formula & space group & case & functional & result \\
\hline
Li-Mn-Pt-Sn compound LiMnPt₂Sn₂ & P4̄m2, #115 & - & SevenNet-l3i5 (machine-learned potential) & volume per atom 20.0 Å³ per atom \\
Ta₂Mo₂S₃Se₅ & P3m1, #156 & neutral Ta vacancy (next to 3 S and 3 Se), 36-atom host supercell & SCAN & N(E) within ~0.4 eV of EF 0.281 states/eV per atom \\